Calculated properties

Compound	Space group	System	Method	Remark	Result
As1 In3 Se3	Pmn21	valence-band holes	r2SCAN with spin–orbit coupling	The undoped crystal's own electrons and holes change the coefficient by 10 μV/K or more up to 10¹⁸ per cm³ at 600 K and up to 10¹⁹ at 900 K, and the second set's often at heavier doping and lower temperature too. Those values, of which some even have their sign reversed, hang on the gap, and on giving electrons and holes the same relaxation time. r2SCAN usually makes a gap too narrow. HSE06 gives these bands a gap of 1.01 eV	S (900 K, doping 1e+18 cm⁻³) -172 μV/K; S (900 K, doping 1e+19 cm⁻³) 363 μV/K; S (900 K, doping 1e+20 cm⁻³) 275 μV/K; S (900 K, doping 1e+21 cm⁻³) 96 μV/K
Mg1 P1 Te3	C2/m	valence-band holes	r2SCAN with spin–orbit coupling	The undoped crystal's own electrons and holes change the coefficient by 10 μV/K or more up to 10¹⁸ per cm³ at 900 K, and the second set's often at heavier doping and lower temperature too. Those values hang on the gap, and on giving electrons and holes the same relaxation time. r2SCAN usually makes a gap too narrow. HSE06 gives these bands a gap of 1.44 eV	S (900 K, doping 1e+18 cm⁻³) 498 μV/K; S (900 K, doping 1e+19 cm⁻³) 502 μV/K; S (900 K, doping 1e+20 cm⁻³) 308 μV/K; S (900 K, doping 1e+21 cm⁻³) 124 μV/K
r-boron monosulfide	R-3m	valence-band holes	HSE06 with spin–orbit coupling	-	S (900 K, doping 1e+18 cm⁻³) 615 μV/K; S (900 K, doping 1e+19 cm⁻³) 418 μV/K; S (900 K, doping 1e+20 cm⁻³) 225 μV/K; S (900 K, doping 1e+21 cm⁻³) 72 μV/K
cotunnite (lead chloride)	-	free carriers (electrons)	r2SCAN with spin–orbit coupling	-	S (900 K, doping 1e+18 cm⁻³) -804 μV/K; S (900 K, doping 1e+19 cm⁻³) -606 μV/K; S (900 K, doping 1e+20 cm⁻³) -407 μV/K; S (900 K, doping 1e+21 cm⁻³) -211 μV/K
sulvanite (Cu3VS4)	-	valence-band holes	HSE06 with spin–orbit coupling	-	S (900 K, doping 1e+18 cm⁻³) 739 μV/K; S (900 K, doping 1e+19 cm⁻³) 540 μV/K; S (900 K, doping 1e+20 cm⁻³) 344 μV/K; S (900 K, doping 1e+21 cm⁻³) 157 μV/K
Ba3 In2 O16 P4	P21/c	free carriers (electrons)	HSE06 with spin–orbit coupling	-	S (900 K, doping 1e+18 cm⁻³) -550 μV/K; S (900 K, doping 1e+19 cm⁻³) -353 μV/K; S (900 K, doping 1e+20 cm⁻³) -170 μV/K
LaCuSe2	P21/c	electrons	HSE06 with spin–orbit coupling	-	S (900 K, doping 1e+18 cm⁻³) -580 μV/K; S (900 K, doping 1e+19 cm⁻³) -384 μV/K; S (900 K, doping 1e+20 cm⁻³) -209 μV/K; S (900 K, doping 1e+21 cm⁻³) -101 μV/K
Ge1 O5 Sc2	C2/c	valence-band holes	r2SCAN with spin–orbit coupling	-	S (900 K, doping 1e+18 cm⁻³) 747 μV/K; S (900 K, doping 1e+19 cm⁻³) 548 μV/K; S (900 K, doping 1e+20 cm⁻³) 350 μV/K; S (900 K, doping 1e+21 cm⁻³) 152 μV/K
ordered Sr0.5Ca1.5Sn	Pmc21	free carriers (electrons)	r2SCAN with spin–orbit coupling	The undoped crystal's own electrons and holes change the coefficient by 10 μV/K or more up to 10¹⁸ per cm³ at 600 K and up to 10¹⁹ at 900 K, and the second set's often at heavier doping and lower temperature too. Those values hang on the gap, and on giving electrons and holes the same relaxation time. r2SCAN usually makes a gap too narrow. HSE06 gives these bands a gap of 0.57 eV	S (900 K, doping 1e+18 cm⁻³) -182 μV/K; S (900 K, doping 1e+19 cm⁻³) -337 μV/K; S (900 K, doping 1e+20 cm⁻³) -253 μV/K; S (900 K, doping 1e+21 cm⁻³) -115 μV/K
Ag2 In2 S1 Se3	C2	free carriers (electrons)	HSE06 with spin–orbit coupling	-	S (900 K, doping 1e+18 cm⁻³) -381 μV/K; S (900 K, doping 1e+19 cm⁻³) -196 μV/K; S (900 K, doping 1e+20 cm⁻³) -69 μV/K
LuWO4Cl	P-1	electrons	HSE06 with spin–orbit coupling	-	S (900 K, doping 1e+18 cm⁻³) -723 μV/K; S (900 K, doping 1e+19 cm⁻³) -525 μV/K; S (900 K, doping 1e+20 cm⁻³) -330 μV/K; S (900 K, doping 1e+21 cm⁻³) -152 μV/K
As2 Ca1 O7 Sr1	P-1	valence-band holes	r2SCAN with spin–orbit coupling	The holes are so heavy that they may hop rather than move in bands, which the calculation assumes	S (900 K, doping 1e+18 cm⁻³) 856 μV/K; S (900 K, doping 1e+19 cm⁻³) 657 μV/K; S (900 K, doping 1e+20 cm⁻³) 459 μV/K; S (900 K, doping 1e+21 cm⁻³) 262 μV/K
C20H12FeN8Pd	P-1	holes	r2SCAN with spin–orbit coupling	-	S (900 K, doping 1e+18 cm⁻³) 792 μV/K; S (900 K, doping 1e+19 cm⁻³) 594 μV/K; S (900 K, doping 1e+20 cm⁻³) 396 μV/K; S (900 K, doping 1e+21 cm⁻³) 200 μV/K
strontium chlorate (Sr(ClO3)2)	Fdd2	valence-band holes	r2SCAN with spin–orbit coupling	The holes are so heavy that they may hop rather than move in bands, which the calculation assumes	S (900 K, doping 1e+18 cm⁻³) 857 μV/K; S (900 K, doping 1e+19 cm⁻³) 658 μV/K; S (900 K, doping 1e+20 cm⁻³) 460 μV/K; S (900 K, doping 1e+21 cm⁻³) 260 μV/K
Ge2 S5 Sb2	P-3m1	free carriers (electrons)	HSE06 with spin–orbit coupling	-	S (900 K, doping 1e+18 cm⁻³) -64 μV/K; S (900 K, doping 1e+19 cm⁻³) -68 μV/K; S (900 K, doping 1e+20 cm⁻³) -101 μV/K; S (900 K, doping 1e+21 cm⁻³) -85 μV/K
Cu1 Ga1 Te4 Zn2	I-42m	free carriers (electrons)	r2SCAN with spin–orbit coupling	The undoped crystal's own electrons and holes change the coefficient by 10 μV/K or more up to 10¹⁸ per cm³ at 900 K, and the second set's often at heavier doping and lower temperature too. Those values hang on the gap, and on giving electrons and holes the same relaxation time. r2SCAN usually makes a gap too narrow. HSE06 gives these bands a gap of 1.54 eV	S (900 K, doping 1e+18 cm⁻³) -567 μV/K; S (900 K, doping 1e+19 cm⁻³) -384 μV/K; S (900 K, doping 1e+20 cm⁻³) -207 μV/K; S (900 K, doping 1e+21 cm⁻³) -89 μV/K
tetragonal Rb2KInF6	-	free carriers (electrons)	r2SCAN with spin–orbit coupling	-	S (900 K, doping 1e+18 cm⁻³) -565 μV/K; S (900 K, doping 1e+19 cm⁻³) -368 μV/K; S (900 K, doping 1e+20 cm⁻³) -181 μV/K
spinel CdIn2O4	Fd-3m	electrons	r2SCAN with spin–orbit coupling	-	S (900 K, doping 1e+18 cm⁻³) -435 μV/K; S (900 K, doping 1e+19 cm⁻³) -243 μV/K; S (900 K, doping 1e+20 cm⁻³) -90 μV/K
orthorhombic copper(II) sulfide	-	valence-band holes	r2SCAN with spin–orbit coupling	The undoped crystal's own electrons and holes change the coefficient by 10 μV/K or more up to 10²¹ per cm³ at 300 K, up to 10²¹ at 600 K and up to 10²¹ at 900 K, and the second set's often at heavier doping and lower temperature too. Those values hang on the overlap, and on giving electrons and holes the same relaxation time. r2SCAN can close a real gap. HSE06 gives these bands no gap	S (900 K, doping 1e+18 cm⁻³) 24 μV/K; S (900 K, doping 1e+19 cm⁻³) 24 μV/K; S (900 K, doping 1e+20 cm⁻³) 24 μV/K; S (900 K, doping 1e+21 cm⁻³) 21 μV/K
cadmium pyrophosphate (Cd2P2O7)	P-1	free carriers (electrons)	HSE06 with spin–orbit coupling	-	S (900 K, doping 1e+18 cm⁻³) -531 μV/K; S (900 K, doping 1e+19 cm⁻³) -334 μV/K; S (900 K, doping 1e+20 cm⁻³) -153 μV/K
Ba1 Ge1 Zn1	P63/mmc	valence-band holes	r2SCAN with spin–orbit coupling	The undoped crystal's own electrons and holes change the coefficient by 10 μV/K or more up to 10²¹ per cm³ at 300 K, up to 10²¹ at 600 K and up to 10²¹ at 900 K, and the second set's often at heavier doping and lower temperature too. Those values, of which some even have their sign reversed, hang on the overlap, and on giving electrons and holes the same relaxation time. r2SCAN can close a real gap. HSE06 gives these bands no gap	S (900 K, doping 1e+18 cm⁻³) -1 μV/K; S (900 K, doping 1e+19 cm⁻³) -1 μV/K; S (900 K, doping 1e+20 cm⁻³) 1 μV/K; S (900 K, doping 1e+21 cm⁻³) 27 μV/K
Ag2 Cd1 Se2 Si1 Te2	Fmm2	valence-band holes	HSE06 with spin–orbit coupling	-	S (900 K, doping 1e+18 cm⁻³) 614 μV/K; S (900 K, doping 1e+19 cm⁻³) 493 μV/K; S (900 K, doping 1e+20 cm⁻³) 299 μV/K; S (900 K, doping 1e+21 cm⁻³) 116 μV/K
calcium carbide (CaC2)	I4/mmm	valence-band holes	r2SCAN with spin–orbit coupling	-	S (900 K, doping 1e+18 cm⁻³) 776 μV/K; S (900 K, doping 1e+19 cm⁻³) 579 μV/K; S (900 K, doping 1e+20 cm⁻³) 381 μV/K; S (900 K, doping 1e+21 cm⁻³) 190 μV/K
potassium hexahydroxoplumbate(IV) (K2Pb(OH)6)	R-3	valence-band holes	r2SCAN with spin–orbit coupling	-	S (900 K, doping 1e+18 cm⁻³) 858 μV/K; S (900 K, doping 1e+19 cm⁻³) 660 μV/K; S (900 K, doping 1e+20 cm⁻³) 461 μV/K; S (900 K, doping 1e+21 cm⁻³) 262 μV/K